The (110) facet of Ir-Co-Pt compound Ir3Co4Pt (space group P4mm) (3.7-Å-thick slab) was studied in PBEsol, where its work function equals 5.33 eV.
Within PBEsol, the (11-20) facet of hafnium tantalum vanadium carbide HfTaVC2 (space group R3m) (6.2-Å-thick slab) is found to have a work function of 3.43 eV.
Within r²SCAN+D3(BJ)-ATM+SOC, the (101) facet of Sr-Ag compound Sr4Ag (space group I4/m) (11.2-Å-thick slab) is found to have a work function of 2.49 eV.
Within r²SCAN+D3(BJ), the (10-10) facet of Ca-In-Bi compound CaIn2Bi2 (space group P63/mmc) (8.0-Å-thick slab) (remark: doubtful) is found to have a work function of 3.92 eV.
Within PBEsol+SOC, the (100) facet of Co-Pd compound Co5Pd2 (space group C2/m) (8.4-Å-thick slab) is found to have a work function of 4.72 eV.
Within PBEsol, the (10-10) facet of lanthanum cobalt aluminum silicide La3CoAl3Si2 (space group P-62m) (12.2-Å-thick slab) is found to have a work function of 2.79 eV.
The (100) surface of Ti2Pt2Pd (space group P4/mbm) (3.6 Å film) was studied in PBEsol, where its work function equals 4.66 eV.
The (11-20) facet of manganese zinc carbide Mn2ZnC (space group R3m) (5.6-Å-thick slab) was studied in HSE06 (remark: doubtful), where its work function equals 3.99 eV.
The (110) facet of Y-Zr-Ga compound YZr2Ga (space group Cmcm) (8.3-Å-thick slab) was studied in HSE06, where its work function equals 3.07 eV.
Within PBEsol, the (101) facet of Ni-Au-Sn compound NiAuSn4 (space group P4/mmm) (7.4-Å-thick slab) is found to have a work function of 4.20 eV.
Within LDA, the (100) facet of calcium zirconium phosphide CaZrP (space group P4/nmm) (6.2-Å-thick slab) is found to have a work function of 3.59 eV.
The (010) facet of Ca-Pd-Cu-Al compound Ca2PdCuAl4 (space group Amm2) (10.4-Å-thick slab) was studied in HSE06, where its work function equals 3.74 eV.
The (110) facet of palladium gold telluride Pd8Au2Te (space group C2/m) (3.9-Å-thick slab) was studied in HSE06, where its work function equals 4.91 eV.
Within PBEsol, a neutral Bi vacancy (site 1 of 2) in a sheet of Bi2O2BrI (24-atom cell) (remark: doubtful) is found to have a work function of 7.25 eV.
The (001) facet of Zr-Al compound Zr4Al (space group I4/m) (4.2-Å-thick slab) was studied in HSE06, where its work function equals 3.26 eV.
The (110) surface of TiMo2 (space group I4/mmm) (11.0 Å film) was studied in PBEsol, where its work function equals 4.59 eV.
The (100) facet of CrP2 (chromium diphosphide) (space group C2/m) (10.6-Å-thick slab) was studied in r2SCAN, where its work function equals 4.68 eV.
The (10-11) facet of palladium telluride Pd3Te4 (space group R-3m) (3.5-Å-thick slab) was studied in r2SCAN (remark: doubtful), where its work function equals 4.99 eV.
Within PBEsol, Ge at the Bi position (GeBi) in a sheet of Cu-Zn-Bi compound CuZnBi (1/8 substitution) (remark: doubtful) is found to have a work function of 3.98 eV.
The (100) surface of RuNi4Al5 (space group C2/m) (11.8 Å film) was studied in HSE06, where its work function equals 4.22 eV.
A neutral missing Te atom (VTe) in a sheet of Li2TeI6 (63-atom supercell) was studied in LDA, where its work function equals 5.83 eV.
The (100) facet of Ni-Ag-Cu compound NiAg2Cu4 (space group I4mm) (4.1-Å-thick slab) was studied in LDA (remark: doubtful: the cells may differ in a second way, such as a distortion that only some of them made, so their differences needn't come from the stated change), where its work function equals 4.47 eV.
Within r2SCAN, the (10-10) facet of Zr-Co-Ga compound Zr2CoGa3 (space group P63/mmc) (9.0-Å-thick slab) is found to have a work function of 3.67 eV.
The (10-10) facet of scandium palladium aluminum silicide Sc3Pd2Al3Si (space group P-62m) (18.4-Å-thick slab) was studied in WC, where its work function equals 3.10 eV.
Within r2SCAN, the (11-20) facet of Ti-Pd-In compound TiPd2In (space group P63/mmc) (8.7-Å-thick slab) is found to have a work function of 4.17 eV.
The (100) facet of titanium platinum nickel silicide Ti3Pt2NiSi3 (space group Imm2) (8.1-Å-thick slab) was studied in BEEF-vdW, where its work function equals 4.30 eV.
Within optPBE-vdW, the (110) surface of RuB (space group I41md) (4.0 Å film) is found to have a work function of 5.13 eV.
Within PBEsol, the (100) facet of Pt-Ni-Al compound Pt6Ni5Al (space group C2/m) (19.4-Å-thick slab) is found to have a work function of 5.39 eV.
Within r2SCAN, the (100) facet of Y-Au-Bi compound Y2Au2Bi (space group P4/mbm) (3.9-Å-thick slab) is found to have a work function of 4.07 eV.
Within rev-vdW-DF2, a neutral missing S atom (VS) (next to 2 Ta and 1 Zr) in a sheet of zirconium tantalum sulfide Zr2TaS6 (27-atom supercell) is found to have a work function of 5.39 eV.
Within HSE06, the (110) facet of Cr-Rh-Zn compound Cr2Rh3Zn (space group P4/mmm) (6.3-Å-thick slab) (remark: doubtful) is found to have a work function of 4.41 eV.
Within HSE12s, a (100) film of LaAuGaAl2 (about 9 Å thick ({100} on the underlying tetragonal axes)) is found to have a work function of 4.11 eV.